* the reaction Ru(C6H6)* → Ru* + C6H6* on Ru(0001): r²SCAN+rVV10//rev-vdW-DF2 (remark: this method puts whole depositions too far uphill) ΔE_rxn (species adsorbed separately) -0.50 eV
* bond scission of adsorbed BOH that gives OH* and B* on molybdenum (321): optB88-vdW//rev-vdW-DF2 (remark: not checked against measurements) ΔE_rxn (species adsorbed separately) -0.33 eV